Calculated properties

Compound & Space group & Case & Theory & Remark & Overall reaction energy, normalized per atom removed [eV] \\
\hline
LaF3(0001) & - & reaction La* + 3 F* + H2O(g) → La vacancy + LaF2(OH)(g) + HF(g) at a top La atom (originally bonded to 9 F), cell area 1.33 nm² & r2SCAN+rVV10 & this method missed its lab check on which materials etch & 7.02 \\
amorphous HfF4 & - & reaction Hf* + 4 F* + pyridine(g) → Hf vacancy + HfF4(py)(g) (py = pyridine) at a top Hf atom (originally bonded to 6 F), 1.39 nm² cell & r2SCAN+rVV10 & not checked against measurements; one site of one small amorphous model & 1.80 \\
HfF4(100) & - & reaction Hf* + 4 F* + 3 Hacac(g) → Hf vacancy + HfF(acac)3(g) + 3 HF(g) at a top Hf atom (originally bonded to 6 F), 1.52 nm² cell & rev-vdW-DF2//r2SCAN+rVV10 & r2SCAN+rVV10 missed its lab check on which materials etch & 2.70 \\
GaF3(01-12) at its fivefold site & - & reaction Ga* + 3 F* + 2 Al(CH3)3(g) → Ga vacancy + GaF(CH3)2(g) + 2 AlF(CH3)2(g) at a top Ga atom (originally bonded to 5 F), cell area 2.01 nm² & ωB97M-V//r2SCAN+rVV10 & r2SCAN+rVV10 missed its lab check on which materials etch & 1.80 \\
bare wurtzite ZnO(10-10) & - & reaction Zn* + 2 Hdmae(g) → Zn vacancy holding 2 H + Zn(dmae)2(g) (dmae = 2-dimethylaminoethoxide) at a top Zn atom (originally bonded to 3 O), 1.34 nm² cell & r2SCAN+rVV10 & this method missed its lab check on which materials etch & -0.24 \\
pristine β-Ga2O3(010) & - & reaction Ga* + 3 CH3OH(g) → Ga vacancy holding 3 H + Ga(OCH3)3(g) at a top Ga atom (originally bonded to 3 O), cell area 1.37 nm² & r2SCAN+rVV10 & this method missed its lab check on which materials etch; the surface is metastable, as it has a lower form & -1.96 \\
AlF3 in its bulk form & R-3c & etch reaction AlF3(s) + 2 HCOOH(g) → AlF(HCOO)2(g) + 2 HF(g) & rev-vdW-DF2//r2SCAN+rVV10 & only r2SCAN+rVV10 has a lab check's verdict & 2.75 \\
clean a-Al2O3 & - & reaction Al* + 3 HCl(g) + TMEDA(g) → Al vacancy holding 3 H + AlCl3(TMEDA)(g) (TMEDA = tetramethylethylenediamine) at a top Al atom (originally bonded to 3 O), cell area 1.11 nm² & ωB97M-V//r2SCAN+rVV10 & not checked against measurements; one patch of a glass that a learned potential made & -3.91 \\
NiCl2(10-14) & - & reaction Ni* + 2 Cl* + 2 iPrOH(g) → Ni vacancy + Ni(OiPr)2(g) + 2 HCl(g) at a top Ni atom (originally bonded to 5 Cl), cell area 1.44 nm² & rev-vdW-DF2//r2SCAN+rVV10 & r2SCAN+rVV10 missed its lab check on which materials etch & 3.80 \\
(100) crystal plane of beta-phase ZrF4, as a surface & - & reaction Zr* + 4 F* + 4 CF3COOH(g) → Zr vacancy + Zr(CF3COO)4(g) + 4 HF(g) at a top Zr atom (originally bonded to 6 F), cell area 1.54 nm² & r2SCAN+rVV10 & this method missed its lab check on which materials etch & 4.20 \\
Cl-terminated m-HfO2(-111) (9.2 Cl nm⁻²) & - & reaction Hf* + 4 Cl* + 3 HBr(g) → Hf vacancy + HfClBr3(g) + 3 HCl(g) at a top Hf atom (originally bonded to 4 O and 3 Cl), cell area 1.31 nm² & RPBE//r2SCAN+rVV10 & r2SCAN+rVV10 missed its lab check on which materials etch; includes the strain of a crowded layer; may include a rearrangement of the surface & -2.41 \\
AgCl(100) & - & reaction Ag* + Cl* + 2 PMe3(g) → Ag vacancy + AgCl(PMe3)2(g) at a top Ag atom (originally bonded to 4 Cl), cell area 1.81 nm² & ωB97M-V//r2SCAN+rVV10 & not checked against measurements; the whole slab distorted, so it may not be the real surface & 0.68 \\
InF3(01-12) & - & reaction In* + 3 F* + 2 SiH4(g) → In vacancy + InH2F(g) + 2 SiH3F(g) at a top In atom (originally bonded to 6 F), cell area 1.17 nm² & r2SCAN+rVV10 & this method missed its lab check on which materials etch & 3.34 \\
LiF(100) & - & reaction Li* + F* + HBr(g) → Li vacancy + LiBr(g) + HF(g) at a top Li atom (originally bonded to 5 F), cell area 1.18 nm² & RPBE//r2SCAN+rVV10 & r2SCAN+rVV10 missed its lab check on which materials etch & 2.83 \\
ZnF2(110) & - & reaction Zn* + 2 F* + Sn(acac)2(g) → Zn vacancy + ZnF(acac)(g) + SnF(acac)(g) at a top Zn atom (originally bonded to 5 F), 1.65 nm² cell & HSE06-D3(BJ)//r2SCAN+rVV10 & r2SCAN+rVV10 missed its lab check on which materials etch & 2.80 \\
fluorinated bixbyite In2O3(111) with 3.4 F/nm² & - & reaction In* + 3 F* + 3 H(Me2amd)(g) → In vacancy + In(Me2amd)3(g) + 3 HF(g) (Me2amd = N,N'-dimethylacetamidinate) at a top In atom (originally bonded to 3 O and 3 F), cell area 1.78 nm² & RPBE//r2SCAN+rVV10 & r2SCAN+rVV10 missed its lab check on which materials etch & 4.09 \\